amorphous SiO2 with 4.1 OH per nm², reaction O-H* + HfCl4 → O-HfCl3* + HCl at a full inhibitor layer of trimethoxy(phenyl)silane (bound by SiPh(OMe)3 + H* → SiC8H11O2* + CH4O; 2.1 per nm²), less one molecule per cell,, 1.45 nm² cell, gas at 10 Pa | transition-state theory on r2SCAN+rVV10 (remark: not checked against measurements; one patch of a glass that a learned potential made; the reference layer relaxed to a lower form; the slab has a lower form; with estimated vibrations) | Arrhenius activation energy of the reaction from the adsorbed state at 250 °C: 0.59 eV | log10 of the frequency factor for reaction of the adsorbed molecule in s⁻¹ at 250 °C: 13.1 | log10 of the rate constant from the adsorbed state in s⁻¹ at 250 °C: 7.5 | log10 of the reverse rate constant in s⁻¹ at 250 °C: 10.6 | k_B T² d ln k_des/dT for the gaseous product at 250 °C: 0.37 eV | log10 of the pre-exponential factor for product desorption in s⁻¹ at 250 °C: 15.6
bare tungsten(110), reaction HfCp2Me2 → Hf(C5H5)2Me* + Me* (HfCp2Me2 = bis(cyclopentadienyl)dimethylhafnium) at a full inhibitor layer of pyridine (bound by pyridine → C5H4N* + ½ H2; 4.7 per nm²), 10 Pa gas pressure, 1.48 nm² cell | transition-state theory on optB88-vdW//r2SCAN+rVV10 (remark: not checked against measurements; a higher saddle may lie on the way; the reference layer relaxed to a lower form; with estimated vibrations) | Arrhenius activation energy of the reaction from the adsorbed state at 250 °C: 3.03 eV | log10 of the rate constant from the adsorbed state in s⁻¹ at 250 °C: -19.1 | log10 of the reverse rate constant in s⁻¹ at 250 °C: -5.2 | log10 of the reaction probability at 250 °C: -30.1
amorphous TiO2 with 4.1×10¹⁴ OH/cm², reaction O-H* + Ru(EtCp)(dmpd) → O-Ru(EtCp)* + Hdmpd (Ru(EtCp)(dmpd) = (2,4-dimethylpentadienyl)(ethylcyclopentadienyl)ruthenium), 10 Pa gas pressure, 1.46 nm² cell | transition-state theory on HSE06-D3(BJ)//r2SCAN+rVV10 (remark: r2SCAN+rVV10 missed its lab check on sticking probabilities; a lower path may exist; one patch of a glass that a learned potential made) | Arrhenius activation energy of the reaction from the adsorbed state at 250 °C: 0.95 eV | log10 of the rate constant from the adsorbed state in s⁻¹ at 250 °C: 2.6 | log10 of the reverse rate constant in s⁻¹ at 250 °C: 7.5 | log10(r_fwd / s⁻¹) per site at 250 °C, reverse reaction neglected: 2.6
amorphous HfO2 with 6.7×10¹⁴ OH/cm², reaction O-H* + RuCpEt(CO)2 → O-RuEt(CO)2* + CpH (RuCpEt(CO)2 = dicarbonyl(cyclopentadienyl)(ethyl)ruthenium), 10 Pa gas pressure, 1.19 nm² cell | transition-state theory on ωB97M-V//r2SCAN+rVV10 (remark: r2SCAN+rVV10 missed its lab check on sticking probabilities; a higher saddle may lie on the way; one patch of a glass that a learned potential made) | Arrhenius activation energy of the reaction from the adsorbed state at 250 °C: 1.64 eV | log10 of the rate constant from the adsorbed state in s⁻¹ at 250 °C: -3.4 | log10 of the reverse rate constant in s⁻¹ at 250 °C: 5.0 | log10 of the reaction probability at 250 °C: -12.1
bare molybdenum(110), reaction C2H3O* + H2 → C2H4O + H* at a full inhibitor layer of acetic acid (bound by AcOH → C2H3O* + O* + ½ H2; 3.9 per nm²), 10 Pa gas pressure, 1.54 nm² cell | transition-state theory on rev-vdW-DF2//r2SCAN+rVV10 (remark: r2SCAN+rVV10 missed its lab check on layers' densities and losses) | Arrhenius activation energy of the reaction from the adsorbed state at 250 °C: 0.30 eV | log10 of the rate constant from the adsorbed state in s⁻¹ at 250 °C: 6.5 | log10 of the reverse rate constant in s⁻¹ at 250 °C: 8.7 | k_B T² d ln k_des/dT for the gaseous product at 250 °C: 1.21 eV | base-10 logarithm of the product desorption rate constant in s⁻¹ at 250 °C: 7.1 | log10 of the reaction probability at 250 °C: -7.7
TiN(100) (clean surface), reaction [Cl]* + Ru(EtCp)2 → EtCp* + [Cl]Ru(EtCp) (Ru(EtCp)2 = bis(ethylcyclopentadienyl)ruthenium) at a full inhibitor layer of chlorotrimethylsilane (bound by SiMe3Cl → SiC3H9* + Cl*; 2.2 per nm²), 10 Pa gas pressure, 1.78 nm² cell | transition-state theory on r2SCAN+rVV10 (remark: not checked against measurements; from a constrained structure, not a true saddle; the reference layer relaxed to a lower form; with estimated vibrations) | Arrhenius activation energy of the reaction from the adsorbed state at 250 °C: 3.27 eV | log10 of the frequency factor for reaction of the adsorbed molecule in s⁻¹ at 250 °C: 13.5 | log10 of the rate constant from the adsorbed state in s⁻¹ at 250 °C: -18.0 | log10 of the reaction probability at 250 °C: -38.8
Cu native-oxide surrogate, Cu2O(100) with 5.6 bridging OH per square nanometer, reaction O-H* + Ru(EtCp)(dmpd) → O-Ru(EtCp)* + Hdmpd (Ru(EtCp)(dmpd) = (2,4-dimethylpentadienyl)(ethylcyclopentadienyl)ruthenium), 10 Pa gas pressure, 1.43 nm² cell | transition-state theory on r2SCAN+rVV10 (remark: this method missed its lab check on sticking probabilities; crowded by its periodic images; the saddle may be that of another motion) | Arrhenius activation energy of the reaction from the adsorbed state at 250 °C: 1.15 eV | log10 of the frequency factor for reaction of the adsorbed molecule in s⁻¹ at 250 °C: 12.1 | log10 of the rate constant from the adsorbed state in s⁻¹ at 250 °C: 1.0
bare Ru(0001), reaction Ta(NtBu)(NMe2)3 → C10H26N4Ta* + H* (by C-H scission; Ta(NtBu)(NMe2)3 = (tert-butylimido)tris(dimethylamido)tantalum) at a full inhibitor layer of (dimethylamino)trimethylsilane (bound by SiMe3(NMe2) → SiC5H14N* + ½ H2; 1.9 per nm²), 1.57 nm² cell, gas at 10 Pa | transition-state theory on r2SCAN+rVV10 (remark: not checked against measurements; an unconfirmed saddle; the inhibitors move aside, over an unknown barrier; with estimated vibrations) | Arrhenius activation energy of the reaction from the adsorbed state at 250 °C: 0.73 eV | log10 of the frequency factor for reaction of the adsorbed molecule in s⁻¹ at 250 °C: 8.8 | log10 of the rate constant from the adsorbed state in s⁻¹ at 250 °C: 1.8 | log10 of the reverse rate constant in s⁻¹ at 250 °C: 6.6 | log10 of the reaction probability at 250 °C: -15.9
bare copper(111), reaction Mo(MeCp)(CO)2(NO) → O* + C8H7MoNO2* (Mo(MeCp)(CO)2(NO) = dicarbonyl(methylcyclopentadienyl)(nitrosyl)molybdenum), 10 Pa gas pressure, 0.88 nm² cell | transition-state theory on r2SCAN+rVV10 (remark: this method missed its lab check on sticking probabilities; with estimated vibrations) | Arrhenius activation energy of the reaction from the adsorbed state at 250 °C: 0.67 eV | log10 of the frequency factor for reaction of the adsorbed molecule in s⁻¹ at 250 °C: 12.4 | log10 of the rate constant from the adsorbed state in s⁻¹ at 250 °C: 6.0 | log10 of the reverse rate constant in s⁻¹ at 250 °C: -5.5 | log10 of the reaction probability at 250 °C: -0.7
amorphous Si3N4 with 4.3×10¹⁴ cm⁻² NH2 and 4.3×10¹⁴ cm⁻² NH, reaction [C5H7O2]* + Hf(MeCp)2Me2 → Me* + [C5H7O2]Hf(MeCp)2Me (Hf(MeCp)2Me2 = dimethylbis(methylcyclopentadienyl)hafnium) at a full inhibitor layer of acetylacetone (enol) (bound by Hacac + NH2* → C5H7O2* + NH3; 3.4 per nm²), 10 Pa gas pressure, 1.16 nm² cell | transition-state theory on optB88-vdW//r2SCAN+rVV10 (remark: not checked against measurements; from a constrained structure, not a true saddle; its edge-sharing tetrahedra may be unusually reactive; one patch of a glass that a learned potential made; the slab has a lower form; with estimated vibrations) | Arrhenius activation energy of the reaction from the adsorbed state at 250 °C: 4.34 eV | log10 of the rate constant from the adsorbed state in s⁻¹ at 250 °C: -30.6 | log10 of the reaction probability at 250 °C: -40.5
bare Si0.5Ge0.5(100), with buckled dimers (p(2×2)), reaction SiHCl3 → SiHCl2* + Cl*, 1.22 nm² cell, gas at 10 Pa | transition-state theory on HSE06-D3(BJ)//r2SCAN+rVV10 (remark: r2SCAN+rVV10 missed its lab check on sticking probabilities; a lower path may exist; one random arrangement of the alloy) | Arrhenius activation energy of the reaction from the adsorbed state at 250 °C: 0.36 eV | log10 of the rate constant from the adsorbed state in s⁻¹ at 250 °C: 8.4 | log10 of the reverse rate constant in s⁻¹ at 250 °C: -7.2 | log10 of the reaction probability at 250 °C: -2.2
clean (001) surface of C54-TiSi2, reaction MoCl5 → MoCl3* + Cl* + Cl* (in which further bonds part too), 10 Pa gas pressure, 1.57 nm² cell | transition-state theory on optB88-vdW//r2SCAN+rVV10 (remark: r2SCAN+rVV10 missed its lab check on sticking probabilities; other bonds change too; the slab has a lower form) | Arrhenius activation energy of the reaction from the adsorbed state at 250 °C: 0.20 eV | log10 of the rate constant from the adsorbed state in s⁻¹ at 250 °C: 10.7 | log10 of the reverse rate constant in s⁻¹ at 250 °C: 5.2 | log10 of the reaction probability at 250 °C: 0.0